At the r2SCAN+rVV10//rev-vdW-DF2 level, Al(CH₃)₃ on Al-precovered Rh(111) (11.9 Al/nm²) (cell cross-section 1.01 nm^2) (remark: the same calculation in rev-vdW-DF2 missed its lab check on clean surfaces; an adsorbed state may be short-lived; the search may have missed a lower arrangement of the layer; the slab's lower magnetic state isn't used; it binds differently on the clean surface) shows a ΔΔE_ads vs. clean surface (positive = weaker binding) of 2.01 eV.
According to RPBE//rev-vdW-DF2, MoF5 adsorbed on Si-terminated tetragonal MoSi2(112) precovered with 5.6 I per nm² (1.24 nm² cell) (remark: the same calculation in rev-vdW-DF2 missed its lab check on clean surfaces; the surface itself rearranges; the layer rearranges into a higher form than its reference, and a lower one may exist; the search may have missed a lower arrangement of the layer; it binds differently on the clean surface) has a ΔΔE_ads vs. clean surface (positive = weaker binding) of 2.11 eV.
According to rev-vdW-DF2, Co(CO)₄ adsorbed on the H-precovered (4.4 nm⁻²), Al/Co-terminated CoAl(110) surface (cell cross-section 0.91 nm^2) (remark: this method missed its lab check on clean surfaces; it may split as it lands; an adsorbed state may be short-lived) has a ΔΔE_ads vs. clean surface (positive = weaker binding) of 0.10 eV.
At the rev-vdW-DF2 level, RuO4 adsorbed on Ru(0001) precovered with 5.9 CO per nm² (1.02 nm² cell) (remark: this method missed its lab check on clean surfaces; an adsorbed state may be short-lived; it may split as it lands; a ligand has nearly left the adsorbed molecule) shows a ΔΔE_ads vs. clean surface (positive = weaker binding) of 0.63 eV.
According to rev-vdW-DF2, NO on Mo(110) in the presence of preadsorbed EtCp (2.3 ligands/nm²) (cell cross-section 1.75 nm^2) (remark: this method missed its lab check on clean surfaces; the clean surface's cell may differ in width) has a ΔΔE_ads vs. clean surface (positive = weaker binding) of 0.07 eV.
According to r2SCAN+rVV10//rev-vdW-DF2, AlH(CH₃)* on Al/Ni-terminated NiAl(110) bearing 1.2 pre-adsorbed 1,4-diisopropyl-1,4-diazabutadiene (iPr-dad) molecules per nm² (1.64 nm² cell, iPr-dad: 1,4-diisopropyl-1,4-diazabutadiene) (remark: the same calculation in rev-vdW-DF2 missed its lab check on clean surfaces; the clean surface's cell may differ in width) has a ΔΔE_ads vs. clean surface (positive = weaker binding) of 0.04 eV.
According to rev-vdW-DF2, SiH₃CH₃ on Si-terminated C54 TiSi₂(111) with preadsorbed C₆H₆ (1.7 nm⁻²) (cell cross-section 1.82 nm^2) (remark: this method missed its lab check on clean surfaces; an adsorbed state may be short-lived; the clean surface's cell may differ in width; it binds differently on the clean surface) has a ΔΔE_ads vs. clean surface (positive = weaker binding) of -0.06 eV.
According to r2SCAN+rVV10//rev-vdW-DF2, Co(EtCp)2 adsorbed on Si-terminated CoSi2(111) precovered with 6.1 Co per nm² (cell cross-section 1.49 nm^2) (remark: the same calculation in rev-vdW-DF2 missed its lab check on clean surfaces; may include the slab's own magnetism; includes a transfer of charge that depends on the cell, and is probably overstated; it binds differently on the clean surface) has a ΔΔE_ads vs. clean surface (positive = weaker binding) of 0.04 eV.
According to optB88-vdW//rev-vdW-DF2, Co(tmeda)Cl2 adsorbed on Co/Si-terminated CoSi(100) precovered with 20.5 Co per nm² (1.56 nm² cell, tmeda: tetramethylethylenediamine) (remark: the same calculation in rev-vdW-DF2 missed its lab check on clean surfaces; an adsorbed state may be short-lived; it may split as it lands; the clean surface was searched harder than the layer; it binds differently on the clean surface) has a ΔΔE_ads vs. clean surface (positive = weaker binding) of 0.39 eV.
According to RPBE//rev-vdW-DF2, AlH(CH3) adsorbed on Al-terminated RuAl(100) precovered with 3.1 (Cp) per nm² (1.61 nm² cell) (remark: the same calculation in rev-vdW-DF2 missed its lab check on clean surfaces; the clean surface's cell may differ in width) has a ΔΔE_ads vs. clean surface (positive = weaker binding) of 0.39 eV.
According to rev-vdW-DF2, Ir(CH2CHCHCH2)Cp adsorbed on Ir(111) precovered with 5.6 NH per nm² (cell cross-section 1.61 nm^2) (remark: this method missed its lab check on clean surfaces; the layer has a lower arrangement that the search missed; the search may have missed a lower arrangement of the layer; it binds differently on the clean surface) has a ΔΔE_ads vs. clean surface (positive = weaker binding) of 0.13 eV.
According to RPBE//rev-vdW-DF2, adsorbed SiHI₂ on Si-terminated TaSi₂(101̄2) carrying 9.2 pre-adsorbed Cl per nm² (cell cross-section 1.53 nm^2) (remark: the same calculation in rev-vdW-DF2 missed its lab check on clean surfaces; the surface itself rearranges; the layer rearranges into a higher form than its reference, and a lower one may exist; an adsorbed state may be short-lived; the layer has a lower arrangement that the search missed; may include a further rebuilding of the surface; the layer is metastable) has a ΔΔE_ads vs. clean surface (positive = weaker binding) of 2.25 eV.